First-principles data

Formula & System & Method & Result \\
\hline
otherwise clean Ge(001)-(2×1) surface & reaction Si2H5* → SiH(SiH3)* + H* (decomposition of an adsorbed fragment; the group's H moves to a surface Ge atom that is bonded to its site, and its Si atom bonds to a surface Ge atom that is bonded to its site) at neighbouring atoms of two dimers in one row (Ge-Si2H5 and Ge-H), 2.56 nm² cell & r2SCAN+rVV10 & R(H-Ge) in the transition-state geometry, new bond 1.60 angstrom; R(Si-Ge) in the transition-state geometry, new bond 2.59 angstrom; R(Si-H) in the transition-state geometry, bond broken 2.20 angstrom; lower bound on ν‡ (imaginary mode, absolute value) 263 1/cm \\
clean Si(001)-2×1 apart from a top layer of Ge & reaction SnH2* → SnH* + H* (decomposition of an adsorbed fragment; the group's H moves to a surface Ge atom that is two bonds from its site) bridging the two atoms of one dimer (Ge and Ge), 2.36 nm² cell & r2SCAN+rVV10 & saddle-point distance R(H···Ge) of the bond formed in the reaction 2.03 angstrom; saddle-point distance R(Sn···H) of the bond broken in the reaction 1.88 angstrom \\